Calculated properties

Within HSE06 on r2SCAN geometries, a Zn atom (neighbours O at 1.89, 1.89 and 1.98 Å; nearest metal Zn at 2.65 Å; 4.63 Å from the defect) at an O vacancy holding one H (charge 0; as H on metal; the missing O was bonded to 1 In, 1 Ga and 2 Zn; nearest metals Zn at 1.9 Å, Ga at 2.0 Å, In at 2.1 Å, Zn at 2.3 Å and Zn at 3.4 Å) in a-InGaZnO (In:Ga:Zn = 1:1:2) (remark: a learned potential made the glass; it may ionize in a larger cell; this form is never the stable one in HSE06) is found to have a Ns↑ − Ns↓ in the atom's PAW sphere of 0.019 electrons, a np↑ − np↓ within the atomic PAW sphere of 0.028 electrons and a d component of the site-projected spin magnetisation (PAW sphere) of 0.011 electrons.

Within HSE06 on r2SCAN geometries, an O atom (neighbours Ga at 1.86 Å (which has 3 O), Zn at 1.98 Å (4 O), In at 2.21 Å (6 O), In at 2.23 Å (6 O); 3.27 Å from the defect) at an O vacancy (charge +1; the missing O was bonded to 3 In and 1 Ga; nearest metals Ga at 1.8 Å, In at 2.3 Å, In at 2.6 Å, In at 2.7 Å and In at 3.7 Å) in a-InGaZnO (In:Ga:Zn = 3:2:1) (remark: a learned potential made the glass; this form is never the stable one in HSE06) is found to have a Ns↑ − Ns↓ in the atom's PAW sphere of 0.004 electrons and a np↑ − np↓ within the atomic PAW sphere of 0.033 electrons.

An O atom (neighbours Ga at 1.88 Å (which has 5 O), Ga at 1.91 Å (4 O), Ga at 1.94 Å (5 O); 2.38 Å from the defect) at interstitial H (charge 0; as unbonded H; nearest metals Ga at 2.6 Å, Ga at 2.9 Å, Ga at 2.9 Å, Ga at 2.9 Å and Ga at 3.0 Å) in amorphous Ga2O3 was studied in LAK on r2SCAN geometries (remark: a learned potential made the glass; the structure isn't a minimum in HSE06; this form is never the stable one in HSE06), where its Ns↑ − Ns↓ in the atom's PAW sphere equals 0.003 electrons and its np↑ − np↓ within the atomic PAW sphere equals 0.054 electrons.

An In atom (neighbours O at 2.05, 2.07, 2.11 and 2.12 Å; nearest metal Zn at 3.09 Å; 2.28 Å from the defect) at an O vacancy (charge +1; the missing O was bonded to 1 In, 1 Ga and 2 Zn; nearest metals Ga at 1.8 Å, Zn at 2.0 Å, In at 2.3 Å, Zn at 2.6 Å and Ga at 3.5 Å) in amorphous InGaZnO4 of low density (5.53 g/cm³) was studied in r2SCAN meta-GGA (remark: a learned potential made the glass; this form is never the stable one in HSE06), where its Ns↑ − Ns↓ in the atom's PAW sphere equals 0.015 electrons, its np↑ − np↓ within the atomic PAW sphere equals 0.006 electrons and its d component of the site-projected spin magnetisation (PAW sphere) equals 0.005 electrons.

A Ga atom (neighbours O at 1.81, 1.83 and 1.84 Å; nearest metal Ga at 2.88 Å; 1.81 Å from the defect) at an O vacancy (charge +1; the missing O was bonded to 2 Ga and 1 Zn; nearest metals Ga at 1.4 Å, Ga at 1.8 Å, Zn at 2.6 Å, Ga at 3.5 Å and Zn at 3.6 Å) in gallium zinc oxide (amorphous, 2 Ga per 1 Zn) was studied in HSE06 on r2SCAN geometries (remark: a learned potential made the glass; this form is never the stable one in HSE06), where its Ns↑ − Ns↓ in the atom's PAW sphere equals 0.050 electrons, its np↑ − np↓ within the atomic PAW sphere equals 0.080 electrons and its d component of the site-projected spin magnetisation (PAW sphere) equals 0.016 electrons.

Within r2SCAN meta-GGA, an In atom (neighbours O at 2.08, 2.11, 2.12, 2.22 and 2.24 Å; nearest metal In at 3.27 Å; 4.89 Å from the defect) at an O vacancy (charge +1; the missing O was bonded to 3 In and 1 Zn; nearest metals In at 1.7 Å, Zn at 2.4 Å, In at 2.7 Å, In at 2.9 Å and In at 2.9 Å) in indium zinc oxide (amorphous, 5 In per 1 Zn) (remark: a learned potential made the glass; it may ionize in a larger cell; this form is never the stable one in HSE06) is found to have a Ns↑ − Ns↓ in the atom's PAW sphere of 0.007 electrons, a np↑ − np↓ within the atomic PAW sphere of 0.003 electrons and a d component of the site-projected spin magnetisation (PAW sphere) of 0.000 electrons.

An O atom (neighbours Ga at 1.86 Å (which has 3 O), Ga at 1.90 Å (4 O), Zn at 2.15 Å (5 O), Zn at 2.22 Å (4 O); 2.67 Å from the defect) at an O vacancy (charge +1; the missing O was bonded to 1 In, 1 Ga and 2 Zn; nearest metals Ga at 1.9 Å, Zn at 2.0 Å, Zn at 2.3 Å, In at 2.8 Å and Ga at 3.5 Å) in a-InGaZnO (In:Ga:Zn = 1:3:6) was studied in HSE06 on r2SCAN geometries (remark: a learned potential made the glass; this form is never the stable one in HSE06), where its Ns↑ − Ns↓ in the atom's PAW sphere equals 0.008 electrons and its np↑ − np↓ within the atomic PAW sphere equals 0.068 electrons.

Within LAK on r2SCAN geometries, a Ga atom (neighbours O at 1.87, 1.93, 1.97, 2.00 and 2.02 Å; nearest metal Ga at 2.80 Å; 5.02 Å from the defect) at an O vacancy (charge +1; the missing O was bonded to 4 Zn; nearest metals Zn at 1.7 Å, Zn at 1.7 Å, Zn at 2.2 Å, Zn at 3.2 Å and Zn at 3.3 Å) in gallium zinc oxide (amorphous, 1 Ga per 2 Zn) (remark: a learned potential made the glass; the structure isn't a minimum in HSE06; this form is never the stable one in HSE06) is found to have a Ns↑ − Ns↓ in the atom's PAW sphere of 0.002 electrons, a np↑ − np↓ within the atomic PAW sphere of 0.002 electrons and a d component of the site-projected spin magnetisation (PAW sphere) of 0.001 electrons.

An H atom (neighbours Zn at 1.67 Å (which has 4 O), Zn at 1.73 Å (4 O); nearest O at 2.18 and 2.38 Å) with the most spin in its sphere at interstitial H (charge 0; as H on metal; nearest metals Zn at 1.7 Å, Zn at 1.7 Å, Zn at 2.6 Å, Zn at 2.8 Å and Zn at 2.9 Å) in indium zinc oxide (amorphous, 1 In per 5 Zn) was studied in HSE06 on r2SCAN geometries (remark: a learned potential made the glass; this form is never the stable one in HSE06), where its Ns↑ − Ns↓ in the atom's PAW sphere equals 0.205 electrons.

Within HSE06 on r2SCAN geometries, an H atom (neighbours Zn at 1.71 Å (which has 4 O), Zn at 1.86 Å (3 O); nearest O at 2.41 and 2.43 Å) with the most spin in its sphere at interstitial H (charge 0; as H on metal; nearest metals Zn at 1.7 Å, Zn at 1.9 Å, Zn at 2.7 Å, In at 2.8 Å and Zn at 2.8 Å) in amorphous In-Ga-Zn oxide (In:Ga:Zn = 1:3:2) (remark: a learned potential made the glass; this form is never the stable one in HSE06) is found to have a Ns↑ − Ns↓ in the atom's PAW sphere of 0.239 electrons.

An H atom (neighbours Zn at 1.73 Å (which has 4 O), In at 1.87 Å (5 O); nearest O at 2.36 and 2.39 Å) at interstitial H (charge 0; as H on metal; nearest metals Zn at 1.7 Å, In at 1.9 Å, In at 2.8 Å, Zn at 2.9 Å and Zn at 3.0 Å) in a-InGaZnO (In:Ga:Zn = 3:1:2) was studied in r2SCAN meta-GGA (remark: a learned potential made the glass; the structure isn't a minimum in HSE06; this form is never the stable one in HSE06), where its Ns↑ − Ns↓ in the atom's PAW sphere equals 0.093 electrons.

An In atom (neighbours O at 2.05, 2.08, 2.11, 2.17 and 2.26 Å; nearest metal Zn at 3.23 Å; 4.68 Å from the defect) at an O vacancy (charge +1; the missing O was bonded to 1 In, 1 Ga and 1 Zn; nearest metals Ga at 1.6 Å, Zn at 1.7 Å, In at 2.3 Å, Zn at 3.4 Å and In at 3.5 Å) in a-InGaZnO (In:Ga:Zn = 5:1:3) was studied in LAK on r2SCAN geometries (remark: a learned potential made the glass; it may ionize in a larger cell; this form is never the stable one in HSE06), where its Ns↑ − Ns↓ in the atom's PAW sphere equals 0.003 electrons, its np↑ − np↓ within the atomic PAW sphere equals 0.004 electrons and its d component of the site-projected spin magnetisation (PAW sphere) equals 0.001 electrons.